Stillinger-Weber (force field) predicts that ordered Cd<sub>0.5</sub>Hg<sub>0.5</sub>Te (space group #156) (superlattice period 1 + 1) has a Hill-averaged shear modulus G<sub>H</sub> of 17.09 GPa, a VRH Young's modulus of 45.21 GPa, a Poisson's ratio from the Hill-averaged bulk and shear moduli of 0.323, a longitudinal wave velocity of the polycrystalline aggregate of 3.059 km/s, a polycrystalline shear wave velocity of 1.566 km/s and an elastic Debye temperature θ<sub>D</sub> of 161.5 K.
MACE-MPA-0 (machine-learned potential) predicts that KBiSTe (space group P21/m) has a Hill-averaged shear modulus G<sub>H</sub> of 15.56 GPa, a VRH Young's modulus of 38.95 GPa, a Poisson's ratio from the Hill-averaged bulk and shear moduli of 0.251, a longitudinal wave velocity of the polycrystalline aggregate of 2.999 km/s, a polycrystalline shear wave velocity of 1.729 km/s and an elastic Debye temperature θ<sub>D</sub> of 179.1 K.
DFT-PBEsol predicts that OsRuAl<sub>4</sub> (space group #14) (superlattice period 2 + 2) has a Hill-averaged shear modulus G<sub>H</sub> of 87.78 GPa, a VRH Young's modulus of 227.0 GPa, a Poisson's ratio from the Hill-averaged bulk and shear moduli of 0.293, a longitudinal wave velocity of the polycrystalline aggregate of 6.132 km/s, a polycrystalline shear wave velocity of 3.319 km/s and an elastic Debye temperature θ<sub>D</sub> of 459.0 K.
SevenNet-0 (machine-learned potential) gives ZrCrV4C2 (space group C2/m) (2 + 2 superlattice) a Hill-averaged shear modulus G<sub>H</sub> of 53.76 GPa, a VRH Young's modulus of 148.1 GPa, a Poisson's ratio from the Hill-averaged bulk and shear moduli of 0.378, a longitudinal wave velocity of the polycrystalline aggregate of 6.440 km/s, a polycrystalline shear wave velocity of 2.856 km/s and an elastic Debye temperature θ<sub>D</sub> of 422.9 K.
SevenNet-0 (machine-learned potential) predicts that Co<sub>2</sub>NiCuIn<sub>4</sub> (space group #25) has a Hill-averaged shear modulus G<sub>H</sub> of 15.35 GPa, a VRH Young's modulus of 44.14 GPa, a highest phonon frequency at q = 0 for the cell used in the calculation of 209.3 cm-1, a Poisson's ratio from the Hill-averaged bulk and shear moduli of 0.438, a longitudinal wave velocity of the polycrystalline aggregate of 3.885 km/s and a polycrystalline shear wave velocity of 1.291 km/s.
PET-MAD-S 1.6 (machine-learned potential) predicts that Pb<sub>3</sub>S<sub>2</sub>I<sub>2</sub> (space group #12) has a Hill-averaged shear modulus G<sub>H</sub> of 9.11 GPa, a VRH Young's modulus of 23.54 GPa, a Poisson's ratio from the Hill-averaged bulk and shear moduli of 0.292, a longitudinal wave velocity of the polycrystalline aggregate of 2.233 km/s, a polycrystalline shear wave velocity of 1.210 km/s and an elastic Debye temperature θ<sub>D</sub> of 121.9 K.
MACE-MPA-0 (machine-learned potential) predicts that ZrPdCuIn (space group P42/mmc) has a Hill-averaged shear modulus G<sub>H</sub> of 46.90 GPa, a VRH Young's modulus of 124.9 GPa, an elastic constant C<sub>11</sub> of 201.8 GPa, an elastic constant C<sub>12</sub> of 62.22 GPa, an elastic constant C<sub>13</sub> of 107.9 GPa and an elastic constant C<sub>33</sub> of 156.0 GPa.
MACE-MPA-0 (machine-learned potential) predicts that CaNiPdGeSi (space group Pma2) (2 + 2 superlattice) has a Hill-averaged shear modulus G<sub>H</sub> of 30.87 GPa, a VRH Young's modulus of 83.40 GPa, a Poisson's ratio from the Hill-averaged bulk and shear moduli of 0.351, a longitudinal wave velocity of the polycrystalline aggregate of 4.779 km/s, a polycrystalline shear wave velocity of 2.291 km/s and an elastic Debye temperature θ<sub>D</sub> of 296.7 K.
PET-OMAD-S (machine-learned potential) gives ordered Mg<sub>0.25</sub>Cd<sub>0.25</sub>Zn<sub>0.25</sub>Hg<sub>0.25</sub>Se (space group #6) (superlattice period 2 + 2) a Hill-averaged shear modulus G<sub>H</sub> of 15.91 GPa, a VRH Young's modulus of 43.24 GPa, a Poisson's ratio from the Hill-averaged bulk and shear moduli of 0.359, a longitudinal wave velocity of the polycrystalline aggregate of 3.569 km/s, a polycrystalline shear wave velocity of 1.673 km/s and an elastic Debye temperature θ<sub>D</sub> of 188.7 K.
PET-OMat-S (machine-learned potential) predicts that YZrCo<sub>2</sub>Al (space group #44) has a Hill-averaged shear modulus G<sub>H</sub> of 32.91 GPa, a VRH Young's modulus of 90.03 GPa, a Poisson's ratio from the Hill-averaged bulk and shear moduli of 0.368, a longitudinal wave velocity of the polycrystalline aggregate of 5.011 km/s, a polycrystalline shear wave velocity of 2.290 km/s and an elastic Debye temperature θ<sub>D</sub> of 297.7 K.
PET-OMat-S (machine-learned potential) gives FeCoNiPt (space group Pm) (2 + 2 superlattice) a Hill-averaged shear modulus G<sub>H</sub> of 88.98 GPa, a VRH Young's modulus of 219.0 GPa, a Poisson's ratio from the Hill-averaged bulk and shear moduli of 0.231, a longitudinal wave velocity of the polycrystalline aggregate of 4.534 km/s, a polycrystalline shear wave velocity of 2.682 km/s and an elastic Debye temperature θ<sub>D</sub> of 382.5 K.
r2SCAN+rVV10 gives ordered PbSe<sub>0.5</sub>S<sub>0.5</sub> (space group #123) (superlattice period 1 + 1) a Hill-averaged shear modulus G<sub>H</sub> of 31.65 GPa, a VRH Young's modulus of 80.17 GPa, a Poisson's ratio from the Hill-averaged bulk and shear moduli of 0.267, a longitudinal wave velocity of the polycrystalline aggregate of 3.549 km/s, a polycrystalline shear wave velocity of 2.002 km/s and an elastic Debye temperature θ<sub>D</sub> of 219.3 K.
PET-OMat-S (machine-learned potential) gives VFeNiPt (space group #123) (superlattice period 1 + 1) a Hill-averaged shear modulus G<sub>H</sub> of 113.1 GPa, a VRH Young's modulus of 287.7 GPa, an elastic constant C<sub>11</sub> of 305.5 GPa, an elastic constant C<sub>12</sub> of 173.4 GPa, an elastic constant C<sub>13</sub> of 150.1 GPa and an elastic constant C<sub>33</sub> of 334.2 GPa.
PET-OMat-S (machine-learned potential) predicts that ordered LaYMgAl<sub>0.5</sub>Ga<sub>0.5</sub> (space group #99) (superlattice period 1 + 1) has a Hill-averaged shear modulus G<sub>H</sub> of 22.30 GPa, a VRH Young's modulus of 56.88 GPa, an elastic constant C<sub>11</sub> of 88.97 GPa, an elastic constant C<sub>12</sub> of 7.11 GPa, an elastic constant C<sub>13</sub> of 35.91 GPa and an elastic constant C<sub>33</sub> of 47.55 GPa.
PET-OMat-S (machine-learned potential) predicts that FeCoZnSi (space group #51) (superlattice period 2 + 2) has a Hill-averaged shear modulus G<sub>H</sub> of 89.41 GPa, a VRH Young's modulus of 229.2 GPa, a Poisson's ratio from the Hill-averaged bulk and shear moduli of 0.281, a longitudinal wave velocity of the polycrystalline aggregate of 6.197 km/s, a polycrystalline shear wave velocity of 3.417 km/s and an elastic Debye temperature θ<sub>D</sub> of 505.4 K.
DFT-PBEsol predicts that ZrRu2SiGe (space group Pmmn) (2 + 2 superlattice) has a Hill-averaged shear modulus G<sub>H</sub> of 67.77 GPa, a VRH Young's modulus of 181.6 GPa, a Poisson's ratio from the Hill-averaged bulk and shear moduli of 0.340, a longitudinal wave velocity of the polycrystalline aggregate of 5.812 km/s, a polycrystalline shear wave velocity of 2.865 km/s and an elastic Debye temperature θ<sub>D</sub> of 381.2 K.
MACE-MPA-0 (machine-learned potential) gives Pb<sub>3</sub>SnSe<sub>2</sub>Te<sub>2</sub> (space group #8) a Hill-averaged shear modulus G<sub>H</sub> of 16.74 GPa, a VRH Young's modulus of 43.40 GPa, a Poisson's ratio from the Hill-averaged bulk and shear moduli of 0.297, a longitudinal wave velocity of the polycrystalline aggregate of 2.793 km/s, a polycrystalline shear wave velocity of 1.502 km/s and an elastic Debye temperature θ<sub>D</sub> of 156.8 K.
Stillinger-Weber (force field) predicts that ordered HgSe<sub>0.5</sub>S<sub>0.5</sub> (space group #115) (superlattice period 1 + 1) has a Hill-averaged shear modulus G<sub>H</sub> of 21.27 GPa, a VRH Young's modulus of 56.99 GPa, a Poisson's ratio from the Hill-averaged bulk and shear moduli of 0.340, a longitudinal wave velocity of the polycrystalline aggregate of 3.311 km/s, a polycrystalline shear wave velocity of 1.631 km/s and an elastic Debye temperature θ<sub>D</sub> of 182.6 K.
PET-OMat-S (machine-learned potential) predicts that ZrScCu<sub>2</sub>Si<sub>2</sub> (space group #11) (superlattice period 1 + 1) has a Hill-averaged shear modulus G<sub>H</sub> of 76.06 GPa, a VRH Young's modulus of 190.4 GPa, a highest phonon frequency at q = 0 for the cell used in the calculation of 364.9 cm-1, a Poisson's ratio from the Hill-averaged bulk and shear moduli of 0.252, a longitudinal wave velocity of the polycrystalline aggregate of 6.361 km/s and a polycrystalline shear wave velocity of 3.664 km/s.
DFT-r2SCAN predicts that GeS2 (space group I-42d) has a Hill-averaged shear modulus G<sub>H</sub> of 16.51 GPa, a VRH Young's modulus of 40.41 GPa, an elastic constant C<sub>11</sub> of 46.07 GPa, an elastic constant C<sub>12</sub> of -0.70 GPa, an elastic constant C<sub>13</sub> of 25.19 GPa and an elastic constant C<sub>33</sub> of 46.16 GPa. As measured, GeS2 (amorphous) has a shear modulus of 6.06 GPa (glass, listed for glass transition range) and a Young's modulus of 20 GPa.
PET-MAD-S 1.6 (machine-learned potential) predicts that TaNbGaC (space group Pc) (2 + 2 superlattice) has a Hill-averaged shear modulus G<sub>H</sub> of 102.4 GPa, a VRH Young's modulus of 257.1 GPa, a Poisson's ratio from the Hill-averaged bulk and shear moduli of 0.256, a longitudinal wave velocity of the polycrystalline aggregate of 5.492 km/s, a polycrystalline shear wave velocity of 3.146 km/s and an elastic Debye temperature θ<sub>D</sub> of 429.0 K.
PET-OMat-S (machine-learned potential) gives Y<sub>2</sub>PdAl (space group #38) a Hill-averaged shear modulus G<sub>H</sub> of 14.76 GPa, a VRH Young's modulus of 41.17 GPa, a highest phonon frequency at q = 0 for the cell used in the calculation of 266.3 cm-1, a Poisson's ratio from the Hill-averaged bulk and shear moduli of 0.395, a longitudinal wave velocity of the polycrystalline aggregate of 3.951 km/s and a polycrystalline shear wave velocity of 1.648 km/s.
PET-OMAD-S (machine-learned potential) predicts that SrPtSi2Ge (space group I4mm) has a Hill-averaged shear modulus G<sub>H</sub> of 41.77 GPa, a VRH Young's modulus of 109.0 GPa, an elastic constant C<sub>11</sub> of 140.4 GPa, an elastic constant C<sub>12</sub> of 62.27 GPa, an elastic constant C<sub>13</sub> of 70.45 GPa and an elastic constant C<sub>33</sub> of 148.2 GPa.
MACE-MPA-0 (machine-learned potential) predicts that CaAsH (space group #160) has a Hill-averaged shear modulus G<sub>H</sub> of 15.41 GPa, a VRH Young's modulus of 40.89 GPa, an elastic constant C<sub>11</sub> of 57.07 GPa, an elastic constant C<sub>12</sub> of 40.09 GPa, an elastic constant C<sub>13</sub> of 25.18 GPa and an elastic constant C<sub>33</sub> of 60.13 GPa.